DFT results

monoclinic CdCa2C3N6 (C2/m, No. 12) by rev-vdW-DF2 => harmonic average of the effective mass of holes over crystal directions 1.114 mₑ, excess enthalpy over a mechanical mixture of R-3m CaCN2 and R-3m CdCN2 1.693 meV/atom